rev-vdW-DF2 run on surface reaction CH3CO_ads → CH3_ads + CO_ads over Ru(10-11) finished: C-C distance in the transition state (breaking bond) = 2.03 Å, magnitude of the transition state's imaginary frequency (rigid slab) = 417 cm-1, net Bader charge on the adsorbate in the transition state = -0.73 e, zero-point correction to the forward barrier = -0.09 eV
rev-vdW-DF2 run on the reaction CCCCC* → CCCC* + C* on Al-terminated γ-TiAl(110) (remark: the saddle has no imaginary mode on a rigid slab) finished: C-C distance in the transition state (breaking bond) = 2.31 Å, net Bader charge on the adsorbate in the transition state = -6.54 e, zero-point correction to the forward barrier = -0.07 eV
rev-vdW-DF2 run on decomposition of adsorbed CCHCHC(C)CC to adsorbed CCHCHC(C)C and adsorbed atomic carbon on the Ir(211) surface finished: C-C distance in the transition state (breaking bond) = 2.02 Å, magnitude of the transition state's imaginary frequency (rigid slab) = 302 cm-1, net Bader charge on the adsorbate in the transition state = -1.16 e, zero-point correction to the forward barrier = -0.06 eV
rev-vdW-DF2 run on reaction cyclo[C(CCH)CCHCHCH]* → cyclo[C(C)CCHCHCH]* + CH* on Ni/Si-terminated NiSi(111) (remark: a much lower path may exist) finished: C-C distance in the transition state (breaking bond) = 2.52 Å, magnitude of the transition state's imaginary frequency (rigid slab) = 25 cm-1, net Bader charge on the adsorbate in the transition state = -3.48 e, zero-point correction to the forward barrier = -0.09 eV
rev-vdW-DF2 run on surface reaction CHCHC_ads → CHC_ads + CH_ads over Mo(110) finished: C-C distance in the transition state (breaking bond) = 1.86 Å, magnitude of the transition state's imaginary frequency (rigid slab) = 355 cm-1, net Bader charge on the adsorbate in the transition state = -1.88 e, zero-point correction to the forward barrier = -0.06 eV
rev-vdW-DF2 run on decomposition of adsorbed CCHCHCCHC to adsorbed CHCCHCHC and adsorbed atomic carbon on the Rh(111) surface finished: C-C distance in the transition state (breaking bond) = 2.15 Å, magnitude of the transition state's imaginary frequency (rigid slab) = 275 cm-1, net Bader charge on the adsorbate in the transition state = -0.73 e, zero-point correction to the forward barrier = -0.05 eV
rev-vdW-DF2 run on the reaction C2H6* → 2 CH3* on Ni-terminated δ-Ni2Si(100) (axes b < a < c) finished: C-C distance in the transition state (breaking bond) = 1.99 Å, magnitude of the transition state's imaginary frequency (rigid slab) = 483 cm-1, net Bader charge on the adsorbate in the transition state = -0.11 e, zero-point correction to the forward barrier = -0.13 eV
rev-vdW-DF2 run on the reaction CHCHCHCCH* → CHCHCCH* + CH* on Si-terminated IrSi(011) (axes b < a < c) finished: C-C distance in the transition state (breaking bond) = 2.43 Å, magnitude of the transition state's imaginary frequency (rigid slab) = 303 cm-1, net Bader charge on the adsorbate in the transition state = -2.28 e, zero-point correction to the forward barrier = -0.11 eV
rev-vdW-DF2 run on decomposition of adsorbed CHCC to adsorbed CH and adsorbed C2 on Al/Co-terminated CoAl(110) (remark: the barrier may be too low, as DFT didn't follow the whole path) finished: C-C distance in the transition state (breaking bond) = 1.98 Å, magnitude of the transition state's imaginary frequency (rigid slab) = 294 cm-1, net Bader charge on the adsorbate in the transition state = -2.23 e, zero-point correction to the forward barrier = -0.05 eV
rev-vdW-DF2 run on reaction CH2C(C)CH2* → CH2CCH2* + C* on Al-terminated θ-CuAl2(001) (remark: the saddle has no imaginary mode on a rigid slab; a much lower path may exist) finished: C-C distance in the transition state (breaking bond) = 1.56 Å, net Bader charge on the adsorbate in the transition state = -3.19 e, zero-point correction to the forward barrier = -0.08 eV
rev-vdW-DF2 run on the reaction cyclo[C(C)CCHCHCH]* → CCHCHCHCC* on Al/Ni-terminated NiAl(110) finished: C-C distance in the transition state (breaking bond) = 2.24 Å, magnitude of the transition state's imaginary frequency (rigid slab) = 100 cm-1, net Bader charge on the adsorbate in the transition state = -2.37 e, zero-point correction to the forward barrier = -0.06 eV
rev-vdW-DF2 run on the reaction CH3CCH* → CH3C* + CH* on Al/Rh-terminated RhAl(110) finished: C-C distance in the transition state (breaking bond) = 2.24 Å, magnitude of the transition state's imaginary frequency (rigid slab) = 301 cm-1, net Bader charge on the adsorbate in the transition state = -1.58 e, zero-point correction to the forward barrier = -0.09 eV
rev-vdW-DF2 run on the reaction CHCHC(O)CHCCHC* → CCHCCHCO* + C2H2* on Ni(111) finished: C-C distance in the transition state (breaking bond) = 1.92 Å, magnitude of the transition state's imaginary frequency (rigid slab) = 384 cm-1, net Bader charge on the adsorbate in the transition state = -1.50 e, zero-point correction to the forward barrier = -0.05 eV
rev-vdW-DF2 run on reaction CHC* → CH* + C* on Si-terminated hexagonal MoSi2(10-11) finished: C-C distance in the transition state (breaking bond) = 1.89 Å, magnitude of the transition state's imaginary frequency (rigid slab) = 431 cm-1, net Bader charge on the adsorbate in the transition state = -2.90 e, zero-point correction to the forward barrier = -0.09 eV
rev-vdW-DF2 run on decomposition of adsorbed CCHCHCC to adsorbed CHCHC and adsorbed C2 on Al/Sc-terminated Al3Sc(111) (remark: the surface itself rearranges) finished: C-C distance in the transition state (breaking bond) = 1.93 Å, magnitude of the transition state's imaginary frequency (rigid slab) = 246 cm-1, net Bader charge on the adsorbate in the transition state = -4.91 e, zero-point correction to the forward barrier = -0.07 eV
rev-vdW-DF2 run on reaction C2H4* → 2 CH2* on Si-terminated C54-TiSi2(111) finished: C-C distance in the transition state (breaking bond) = 2.27 Å, magnitude of the transition state's imaginary frequency (rigid slab) = 156 cm-1, net Bader charge on the adsorbate in the transition state = -1.72 e, zero-point correction to the forward barrier = -0.08 eV